DFT results

Calculations on hexagonal Zr₃RhAl₃Ge₂ in No. 189 with HSE06 yield a calculated Eg of 0.00 eV.

Calculations on tetragonal ordered Ga₀.₂Al₀.₈As₀.₈Sb₀.₂ in No. 119 with M08-SO yield a calculated Eg of 3.42 eV.